Relaxed structures from a DFT study of the reaction HCl(g) → Cl* + H* (dissociative adsorption; Cl goes to the In adatom and H to the In rest atom) at an adatom and the nearest rest atom (bare In and bare In) on clean InN(0001)-2×2 with In adatoms

They can include metastable forms and reference structures, such as a clean host or a free molecule. Learned potentials proposed many of the starting structures, and made any amorphous part.

A slab (B3ClF9H10In51N48), relaxed in r2SCAN+rVV10 with the first 45 atoms held:
122
Lattice="12.2549 0 0 -6.1275 10.6131 0 0 0 27.5" pbc="T T F"
F 3.507 1.156 6
F 9.5 2.459 6
F -0.753 3.46 6
F -2.62 4.693 6
F 3.373 5.997 6
F 5.375 6.998 6
F 3.507 8.231 6
F -2.754 9.535 6
F -0.753 10.536 6
B 4.085 0 6.457
B -2.042 3.538 6.457
B 4.085 7.075 6.457
H 10.213 0 6.987
H 1.021 1.769 6.987
H 7.149 1.769 6.987
H 4.085 3.538 6.987
H 1.021 5.307 6.987
H 7.149 5.307 6.987
H -2.043 7.075 6.987
H -5.106 8.844 6.987
H 1.021 8.844 6.987
N 4.085 0 7.997
N 10.213 0 7.997
N 1.021 1.769 7.997
N 7.149 1.769 7.997
N -2.042 3.538 7.997
N 4.085 3.538 7.997
N 1.021 5.307 7.997
N 7.149 5.307 7.997
N -2.043 7.075 7.997
N 4.085 7.075 7.997
N -5.106 8.844 7.997
N 1.021 8.844 7.997
In 2.042 0 8.685
In 8.17 0 8.685
In -1.021 1.769 8.685
In 5.106 1.769 8.685
In 2.042 3.538 8.685
In 8.17 3.538 8.685
In -1.021 5.307 8.685
In 5.106 5.307 8.685
In -4.085 7.075 8.685
In 2.042 7.075 8.685
In -1.021 8.844 8.685
In 5.106 8.844 8.685
N 2.03 0.004 10.838
N -1.013 1.761 10.837
N 5.113 1.777 10.848
N 2.04 3.534 10.827
N -1.014 5.314 10.841
N 5.117 5.3 10.848
N 2.033 7.079 10.849
N 8.169 7.073 10.838
N -1.01 8.836 10.848
N 5.113 8.853 10.841
N 2.037 10.611 10.849
N 8.156 3.54 10.859
In 10.222 0.003 11.544
In -2.034 3.535 11.516
In 4.078 3.541 11.541
In 1.024 5.302 11.549
In -2.039 7.073 11.545
In 4.089 7.079 11.52
In -5.104 8.851 11.55
In -2.049 10.611 11.514
In 1.019 1.769 11.561
In 7.143 1.77 11.569
In 7.147 5.313 11.577
In 1.019 8.837 11.578
N 10.233 0.004 13.697
N 1.011 1.771 13.709
N -2.02 3.533 13.677
N 4.063 3.542 13.69
N 1.028 5.291 13.698
N -2.035 7.075 13.699
N 4.096 7.076 13.684
N -5.101 8.857 13.701
N -2.061 10.609 13.672
N 7.14 1.767 13.76
N 7.148 5.325 13.766
N 1.019 8.827 13.767
In 2.036 0.014 14.429
In -1.019 1.773 14.446
In 5.044 1.766 14.385
In 2.031 3.525 14.438
In 8.218 3.547 14.355
In -1.012 5.303 14.405
In 5.066 5.299 14.407
In 2.071 7.026 14.394
In -4.06 7.123 14.402
In 5.115 8.842 14.409
In -1.063 8.857 14.405
In 2.086 10.603 14.365
N -1.018 5.296 16.517
N 5.108 8.851 16.525
N 2.052 0.012 16.568
N 5.04 1.766 16.553
N 11.18 1.769 16.596
N 2.046 3.521 16.576
N 8.193 3.537 16.585
N 5.081 5.296 16.602
N 2.089 7.027 16.591
N -4.042 7.121 16.595
N -1.047 8.845 16.599
N 2.059 10.611 16.592
In 7.09 1.77 16.913
In 7.154 5.343 16.961
In 1.025 8.798 16.958
In 1.037 5.263 17.347
In -5.086 8.885 17.346
In 0.95 1.763 17.369
In -2.016 7.056 17.423
In 4.114 7.084 17.42
In 10.217 0.018 17.457
In -2.033 3.523 17.46
In 4.069 3.565 17.467
In -2.051 10.572 17.467
In 3.003 1.74 19.437
In -0.948 5.247 19.416
In 5.181 8.926 19.417
H 0.254 1.76 20.349
Cl -0.278 1.777 21.544

A slab (B3ClF9H10In51N48, net moment 1 μB), relaxed in r2SCAN+rVV10 with the first 45 atoms held:
122
Lattice="12.2549 0 0 -6.1275 10.6131 0 0 0 27.5" pbc="T T F"
F 3.507 1.156 6
F 9.5 2.459 6
F -0.753 3.46 6
F -2.62 4.693 6
F 3.373 5.997 6
F 5.375 6.998 6
F 3.507 8.231 6
F -2.754 9.535 6
F -0.753 10.536 6
B 4.085 0 6.457
B -2.042 3.538 6.457
B 4.085 7.075 6.457
H 10.213 0 6.987
H 1.021 1.769 6.987
H 7.149 1.769 6.987
H 4.085 3.538 6.987
H 1.021 5.307 6.987
H 7.149 5.307 6.987
H -2.043 7.075 6.987
H -5.106 8.844 6.987
H 1.021 8.844 6.987
N 4.085 0 7.997
N 10.213 0 7.997
N 1.021 1.769 7.997
N 7.149 1.769 7.997
N -2.042 3.538 7.997
N 4.085 3.538 7.997
N 1.021 5.307 7.997
N 7.149 5.307 7.997
N -2.043 7.075 7.997
N 4.085 7.075 7.997
N -5.106 8.844 7.997
N 1.021 8.844 7.997
In 2.042 0 8.685
In 8.17 0 8.685
In -1.021 1.769 8.685
In 5.106 1.769 8.685
In 2.042 3.538 8.685
In 8.17 3.538 8.685
In -1.021 5.307 8.685
In 5.106 5.307 8.685
In -4.085 7.075 8.685
In 2.042 7.075 8.685
In -1.021 8.844 8.685
In 5.106 8.844 8.685
N 2.029 0.003 10.837
N -1.012 1.761 10.838
N 5.115 1.778 10.848
N 2.038 3.536 10.83
N -1.017 5.315 10.846
N 5.12 5.301 10.845
N 8.169 7.07 10.838
N -1.01 8.837 10.847
N 5.112 8.851 10.839
N 2.04 10.612 10.848
N 8.156 3.543 10.861
N 2.031 7.078 10.851
In 4.078 -0.001 11.51
In 10.224 0.001 11.543
In -2.035 3.532 11.516
In 4.081 3.543 11.537
In -2.041 7.078 11.547
In 4.089 7.076 11.52
In -5.106 8.848 11.545
In 1.021 1.766 11.562
In 7.146 1.77 11.568
In 1.021 5.303 11.552
In 7.144 5.313 11.583
In 1.019 8.84 11.575
N 10.241 0 13.694
N 1.016 1.763 13.713
N -2.021 3.524 13.683
N 4.065 3.545 13.685
N 1.018 5.294 13.712
N -2.037 7.087 13.708
N 4.094 7.069 13.681
N -5.105 8.849 13.691
N -2.063 10.611 13.665
N 7.147 1.769 13.757
N 7.139 5.325 13.776
N 1.019 8.837 13.765
In -1.014 1.762 14.448
In 5.048 1.768 14.375
In 2.038 3.521 14.419
In 8.215 3.551 14.36
In -1.03 5.305 14.387
In 5.055 5.297 14.43
In 2.072 7.041 14.383
In -4.068 7.125 14.406
In 5.116 8.832 14.417
In -1.059 8.874 14.409
In -4.091 10.608 14.425
In 2.097 10.606 14.365
N 5.054 1.779 16.522
N -1.054 5.3 16.527
N 5.11 8.825 16.516
N 8.215 0.011 16.592
N 11.226 1.747 16.607
N 2.052 3.529 16.568
N 8.207 3.546 16.599
N 5.062 5.279 16.625
N 2.074 7.038 16.586
N -4.038 7.121 16.6
N -1.039 8.903 16.611
N -4.068 10.599 16.561
In 7.098 1.773 16.89
In 7.14 5.35 16.964
In 1.039 8.827 16.969
In 1.012 5.273 17.207
In 1.024 1.744 17.275
In 10.242 3.477 17.445
In -2.007 7.118 17.368
In -5.098 8.882 17.396
In 4.054 0.024 17.491
In 4.063 3.535 17.506
In 4.098 7.076 17.476
In 4.123 10.597 17.479
H 1.423 1.783 19.088
In -1.121 5.317 19.422
In 5.176 8.822 19.431
In 3.416 1.769 19.65
Cl 3.205 1.768 22

A slab (B3ClF9H10In51N48), relaxed in r2SCAN+rVV10 with the first 45 atoms held:
122
Lattice="12.2549 0 0 -6.1275 10.6131 0 0 0 27.5" pbc="T T F"
F 3.507 1.156 6
F 9.5 2.459 6
F -0.753 3.46 6
F -2.62 4.693 6
F 3.373 5.997 6
F 5.375 6.998 6
F 3.507 8.231 6
F -2.754 9.535 6
F -0.753 10.536 6
B 4.085 0 6.457
B -2.042 3.538 6.457
B 4.085 7.075 6.457
H 10.213 0 6.987
H 1.021 1.769 6.987
H 7.149 1.769 6.987
H 4.085 3.538 6.987
H 1.021 5.307 6.987
H 7.149 5.307 6.987
H -2.043 7.075 6.987
H -5.106 8.844 6.987
H 1.021 8.844 6.987
N 4.085 0 7.997
N 10.213 0 7.997
N 1.021 1.769 7.997
N 7.149 1.769 7.997
N -2.042 3.538 7.997
N 4.085 3.538 7.997
N 1.021 5.307 7.997
N 7.149 5.307 7.997
N -2.043 7.075 7.997
N 4.085 7.075 7.997
N -5.106 8.844 7.997
N 1.021 8.844 7.997
In 2.042 0 8.685
In 8.17 0 8.685
In -1.021 1.769 8.685
In 5.106 1.769 8.685
In 2.042 3.538 8.685
In 8.17 3.538 8.685
In -1.021 5.307 8.685
In 5.106 5.307 8.685
In -4.085 7.075 8.685
In 2.042 7.075 8.685
In -1.021 8.844 8.685
In 5.106 8.844 8.685
N 2.028 0.003 10.844
N -1.009 1.761 10.842
N 5.107 1.776 10.84
N 2.04 3.534 10.83
N 8.16 3.543 10.848
N -1.014 5.313 10.84
N 5.118 5.297 10.849
N 2.03 7.079 10.848
N 8.164 7.075 10.839
N -1.009 8.838 10.849
N 5.113 8.857 10.845
N 2.042 10.608 10.838
In 4.08 0 11.52
In 7.145 1.769 11.539
In -2.038 3.535 11.52
In 4.08 3.536 11.547
In -2.041 7.073 11.539
In 4.086 7.078 11.512
In 10.217 0.007 11.553
In 1.023 1.77 11.571
In 1.023 5.303 11.55
In 7.151 5.307 11.578
In 1.023 8.843 11.581
In -5.107 8.851 11.561
N 4.073 0.001 13.68
N 10.217 0.016 13.71
N 1.028 1.776 13.731
N 7.14 1.765 13.691
N -2.033 3.532 13.678
N 4.073 3.533 13.697
N 1.025 5.296 13.701
N -2.045 7.067 13.69
N 4.088 7.078 13.675
N -5.11 8.854 13.723
N 7.157 5.307 13.759
N 1.025 8.844 13.763
In 2.051 0.009 14.428
In 8.184 0.032 14.404
In -1.017 1.784 14.426
In 5.097 1.764 14.4
In 2.047 3.546 14.446
In 8.197 3.502 14.387
In -1.021 5.3 14.406
In 5.075 5.303 14.378
In 2.064 7.04 14.393
In -4.064 7.102 14.405
In -1.061 8.845 14.385
In 5.089 8.845 14.397
N 5.094 1.754 16.513
N -1.023 5.306 16.514
N 5.078 8.854 16.536
N 8.183 0.034 16.597
N -1.012 1.8 16.589
N 8.183 3.486 16.572
N 2.063 3.567 16.601
N 5.09 5.303 16.562
N 2.088 7.048 16.583
N -4.068 7.104 16.604
N -1.055 8.821 16.565
N -4.076 10.611 16.597
In 1.019 8.835 16.941
In 7.165 5.288 16.953
In 7.125 8.865 17.244
In 10.226 0.069 17.337
In 1.04 1.794 17.266
In 7.124 1.768 17.43
In 4.09 3.547 17.386
In 10.202 3.54 17.4
In 1.031 5.314 17.396
In 4.108 7.033 17.412
In -2.038 10.578 17.385
In -2.03 7.064 17.459
H 6.727 8.813 19.086
In 4.947 1.752 19.404
In -0.96 5.207 19.406
In 4.732 8.906 19.439
Cl 1.065 1.703 19.677

A slab (B3ClF9H10In51N48, net moment 1 μB), relaxed in r2SCAN+rVV10 with the first 45 atoms held:
122
Lattice="12.2549 0 0 -6.1275 10.6131 0 0 0 27.5" pbc="T T F"
F 3.507 1.156 6
F 9.5 2.459 6
F -0.753 3.46 6
F -2.62 4.693 6
F 3.373 5.997 6
F 5.375 6.998 6
F 3.507 8.231 6
F -2.754 9.535 6
F -0.753 10.536 6
B 4.085 0 6.457
B -2.042 3.538 6.457
B 4.085 7.075 6.457
H 10.213 0 6.987
H 1.021 1.769 6.987
H 7.149 1.769 6.987
H 4.085 3.538 6.987
H 1.021 5.307 6.987
H 7.149 5.307 6.987
H -2.043 7.075 6.987
H -5.106 8.844 6.987
H 1.021 8.844 6.987
N 4.085 0 7.997
N 10.213 0 7.997
N 1.021 1.769 7.997
N 7.149 1.769 7.997
N -2.042 3.538 7.997
N 4.085 3.538 7.997
N 1.021 5.307 7.997
N 7.149 5.307 7.997
N -2.043 7.075 7.997
N 4.085 7.075 7.997
N -5.106 8.844 7.997
N 1.021 8.844 7.997
In 2.042 0 8.685
In 8.17 0 8.685
In -1.021 1.769 8.685
In 5.106 1.769 8.685
In 2.042 3.538 8.685
In 8.17 3.538 8.685
In -1.021 5.307 8.685
In 5.106 5.307 8.685
In -4.085 7.075 8.685
In 2.042 7.075 8.685
In -1.021 8.844 8.685
In 5.106 8.844 8.685
N 2.03 0.003 10.846
N -1.01 1.762 10.843
N 5.108 1.777 10.842
N 2.041 3.535 10.831
N 8.159 3.54 10.85
N -1.016 5.312 10.839
N 2.03 7.08 10.848
N 8.164 7.074 10.839
N -1.007 8.839 10.85
N 5.11 8.858 10.845
N 2.04 10.609 10.841
N 5.12 5.297 10.851
In 4.082 0 11.52
In 7.143 1.769 11.546
In -2.039 3.536 11.521
In 4.082 3.537 11.547
In 1.02 5.304 11.545
In -2.04 7.073 11.535
In 4.087 7.077 11.511
In 10.215 0.008 11.552
In 1.022 1.771 11.569
In 7.154 5.305 11.579
In -5.109 8.85 11.554
In 1.025 8.843 11.582
N 4.076 0 13.683
N 10.213 0.017 13.711
N 1.025 1.777 13.733
N 7.133 1.765 13.706
N -2.034 3.532 13.679
N 4.075 3.536 13.702
N 1.018 5.297 13.693
N -2.043 7.069 13.685
N 4.09 7.075 13.676
N 7.138 8.854 13.717
N 7.163 5.305 13.765
N 1.029 8.84 13.77
In 2.049 0.004 14.411
In 8.183 0.03 14.406
In -1.022 1.784 14.426
In 5.088 1.765 14.406
In 8.201 3.5 14.394
In 2.043 3.554 14.43
In -1.024 5.303 14.412
In 5.082 5.305 14.376
In 2.065 7.03 14.392
In -4.061 7.108 14.394
In -1.058 8.841 14.382
In 5.085 8.847 14.395
N 5.071 1.76 16.547
N -1.027 5.308 16.512
N 5.07 8.858 16.537
N 8.178 0.028 16.607
N -1.014 1.796 16.596
N 8.19 3.481 16.588
N 2.069 3.571 16.589
N 5.115 5.309 16.568
N 2.091 7.023 16.583
N -4.063 7.121 16.588
N -1.04 8.814 16.567
N -4.067 10.604 16.584
In 7.196 5.299 16.941
In 1.036 8.812 16.932
In 1.041 1.791 17.193
In 7.119 8.867 17.238
In 10.223 0.068 17.363
In 7.089 1.766 17.392
In -2.035 3.545 17.44
In 4.106 3.576 17.365
In 1.017 5.297 17.422
In 4.11 7.038 17.398
In -2.016 10.551 17.366
In -2.036 7.064 17.471
H 6.732 8.827 19.083
In -0.99 5.291 19.413
In 4.731 8.884 19.459
In 4.053 1.754 19.553
Cl 1.252 1.681 19.686

A slab (B3ClF9H10In51N48), relaxed in r2SCAN+rVV10 with the first 45 atoms held:
122
Lattice="12.2549 0 0 -6.1275 10.6131 0 0 0 27.5" pbc="T T F"
F 3.507 1.156 6
F 9.5 2.459 6
F -0.753 3.46 6
F -2.62 4.693 6
F 3.373 5.997 6
F 5.375 6.998 6
F 3.507 8.231 6
F -2.754 9.535 6
F -0.753 10.536 6
B 4.085 0 6.457
B -2.042 3.538 6.457
B 4.085 7.075 6.457
H 10.213 0 6.987
H 1.021 1.769 6.987
H 7.149 1.769 6.987
H 4.085 3.538 6.987
H 1.021 5.307 6.987
H 7.149 5.307 6.987
H -2.043 7.075 6.987
H -5.106 8.844 6.987
H 1.021 8.844 6.987
N 4.085 0 7.997
N 10.213 0 7.997
N 1.021 1.769 7.997
N 7.149 1.769 7.997
N -2.042 3.538 7.997
N 4.085 3.538 7.997
N 1.021 5.307 7.997
N 7.149 5.307 7.997
N -2.043 7.075 7.997
N 4.085 7.075 7.997
N -5.106 8.844 7.997
N 1.021 8.844 7.997
In 2.042 0 8.685
In 8.17 0 8.685
In -1.021 1.769 8.685
In 5.106 1.769 8.685
In 2.042 3.538 8.685
In 8.17 3.538 8.685
In -1.021 5.307 8.685
In 5.106 5.307 8.685
In -4.085 7.075 8.685
In 2.042 7.075 8.685
In -1.021 8.844 8.685
In 5.106 8.844 8.685
N 2.03 0.005 10.84
N -1.009 1.762 10.843
N 5.108 1.778 10.841
N 2.038 3.535 10.834
N -1.016 5.311 10.845
N 5.12 5.299 10.849
N 2.028 7.076 10.85
N 8.166 7.073 10.837
N -1.01 8.839 10.849
N 5.113 8.855 10.84
N 2.042 10.61 10.837
N 8.161 3.545 10.851
In 4.078 0.003 11.52
In 10.219 0.003 11.548
In 7.145 1.771 11.541
In -2.039 3.532 11.528
In 4.081 3.539 11.546
In -2.041 7.074 11.538
In 4.086 7.079 11.512
In 1.023 1.767 11.571
In 1.02 5.302 11.559
In 7.151 5.308 11.582
In 1.024 8.844 11.575
In -5.105 8.85 11.55
N 4.072 0.005 13.679
N 10.223 0.005 13.698
N 1.027 1.765 13.732
N 7.141 1.77 13.695
N 4.074 3.537 13.697
N 10.219 3.522 13.694
N 1.016 5.293 13.721
N -2.043 7.074 13.692
N 4.085 7.083 13.671
N -5.104 8.854 13.7
N 7.153 5.313 13.766
N 1.029 8.848 13.756
In 8.195 0.034 14.394
In -1.015 1.761 14.429
In 5.095 1.766 14.397
In 2.049 3.529 14.433
In 8.188 3.51 14.394
In -1.039 5.301 14.397
In 5.067 5.313 14.387
In 2.066 7.048 14.39
In -4.068 7.117 14.406
In 5.108 8.842 14.41
In -1.052 8.856 14.373
In -4.08 10.605 14.442
N 5.095 1.777 16.514
N -1.051 5.296 16.536
N 5.106 8.839 16.514
N 8.186 0.046 16.58
N 11.245 1.743 16.593
N 2.057 3.544 16.599
N 8.187 3.511 16.593
N 5.073 5.334 16.568
N 2.056 7.043 16.587
N -4.045 7.116 16.594
N -1.036 8.853 16.555
N -4.065 10.59 16.599
In 7.148 5.324 16.94
In 1.037 8.856 16.948
In 0.998 5.287 17.242
In 1.044 1.749 17.27
In 7.127 1.774 17.397
In 10.228 3.47 17.351
In 4.096 3.571 17.373
In -2.02 7.121 17.399
In -5.1 8.854 17.426
In -2.043 10.596 17.397
In 4.088 10.605 17.391
In 4.083 7.083 17.468
H 0.6 5.347 19.084
In 4.952 1.771 19.403
In -1.392 5.265 19.437
In 5.141 8.894 19.408
Cl 1.111 1.915 19.676

A slab (B3ClF9H10In51N48, net moment 1 μB), relaxed in r2SCAN+rVV10 with the first 45 atoms held:
122
Lattice="12.2549 0 0 -6.1275 10.6131 0 0 0 27.5" pbc="T T F"
F 3.507 1.156 6
F 9.5 2.459 6
F -0.753 3.46 6
F -2.62 4.693 6
F 3.373 5.997 6
F 5.375 6.998 6
F 3.507 8.231 6
F -2.754 9.535 6
F -0.753 10.536 6
B 4.085 0 6.457
B -2.042 3.538 6.457
B 4.085 7.075 6.457
H 10.213 0 6.987
H 1.021 1.769 6.987
H 7.149 1.769 6.987
H 4.085 3.538 6.987
H 1.021 5.307 6.987
H 7.149 5.307 6.987
H -2.043 7.075 6.987
H -5.106 8.844 6.987
H 1.021 8.844 6.987
N 4.085 0 7.997
N 10.213 0 7.997
N 1.021 1.769 7.997
N 7.149 1.769 7.997
N -2.042 3.538 7.997
N 4.085 3.538 7.997
N 1.021 5.307 7.997
N 7.149 5.307 7.997
N -2.043 7.075 7.997
N 4.085 7.075 7.997
N -5.106 8.844 7.997
N 1.021 8.844 7.997
In 2.042 0 8.685
In 8.17 0 8.685
In -1.021 1.769 8.685
In 5.106 1.769 8.685
In 2.042 3.538 8.685
In 8.17 3.538 8.685
In -1.021 5.307 8.685
In 5.106 5.307 8.685
In -4.085 7.075 8.685
In 2.042 7.075 8.685
In -1.021 8.844 8.685
In 5.106 8.844 8.685
N 2.032 0.004 10.842
N -1.01 1.762 10.843
N 5.108 1.778 10.842
N 2.039 3.536 10.835
N -1.017 5.31 10.845
N 5.121 5.298 10.85
N 2.028 7.077 10.85
N 8.167 7.072 10.837
N 5.111 8.855 10.839
N 2.04 10.611 10.839
N 8.159 3.543 10.852
N -1.007 8.84 10.851
In 4.081 0.002 11.521
In 10.217 0.003 11.546
In 7.143 1.77 11.547
In 4.083 3.539 11.546
In 10.214 3.531 11.525
In -2.04 7.075 11.538
In 4.087 7.079 11.51
In -5.107 8.849 11.545
In 1.022 1.767 11.569
In 1.019 5.303 11.554
In 7.152 5.308 11.582
In 1.026 8.845 11.578
N 4.077 0.003 13.685
N 10.22 0.005 13.696
N 1.025 1.764 13.733
N 7.132 1.77 13.706
N 4.076 3.538 13.702
N 10.215 3.521 13.692
N 1.012 5.294 13.717
N -2.039 7.076 13.694
N 4.087 7.081 13.669
N -5.109 8.851 13.694
N 7.157 5.314 13.77
N 1.035 8.848 13.764
In 8.198 0.038 14.399
In 5.088 1.767 14.41
In 11.232 1.759 14.426
In 2.046 3.534 14.419
In 8.187 3.508 14.395
In -1.042 5.299 14.394
In 5.071 5.316 14.382
In 2.07 7.043 14.387
In -4.066 7.122 14.4
In 5.104 8.843 14.414
In -1.045 8.853 14.375
In -4.081 10.598 14.424
N -1.054 5.293 16.536
N 5.101 8.842 16.514
N 8.188 0.056 16.589
N 11.239 1.743 16.596
N 5.07 1.779 16.551
N 2.059 3.546 16.589
N 8.179 3.505 16.599
N 5.09 5.338 16.569
N 2.067 7.029 16.586
N -4.037 7.126 16.588
N -1.012 8.846 16.568
N -4.059 10.579 16.586
In 7.167 5.332 16.929
In 1.069 8.849 16.94
In 1.039 1.743 17.192
In 0.992 5.283 17.239
In 7.089 1.771 17.392
In 10.222 3.47 17.363
In 4.111 3.599 17.364
In -2.015 7.113 17.393
In -5.11 8.852 17.425
In -2.024 10.574 17.372
In 4.089 10.606 17.444
In 4.095 7.087 17.467
H 0.602 5.322 19.084
In 5.135 8.87 19.415
In -1.398 5.272 19.453
In 4.049 1.788 19.558
Cl 1.248 1.861 19.687
